First-principles data

intermetallic CrAu5 (space group #65) by r2SCAN => mean atomic volume 17.2 Å^3/atom
Bi4HgSe7 (bismuth mercury selenide) (space group #164) by r2SCAN+rVV10 => mean atomic volume 28.0 Å^3/atom
AgHg2InS4 (silver mercury indium sulfide) (space group #8) by r2SCAN+rVV10 => mean atomic volume 24.9 Å^3/atom
Cr47C48As (space group #189) by r2SCAN => mean atomic volume 8.2 Å^3/atom
Ca2Y3Te6 (calcium yttrium telluride) (space group #12) by r2SCAN+rVV10 => mean atomic volume 32.5 Å^3/atom
LuGa32Al15O72 (lutetium gallium aluminum oxide) (space group #143) by r2SCAN => mean atomic volume 9.4 Å^3/atom
Ge3Te4 (space group R-3m) by rev-vdW-DF2 => mean atomic volume 27.7 Å^3/atom
Zn2SiSe4 (space group #121) by r2SCAN+rVV10 => mean atomic volume 23.5 Å^3/atom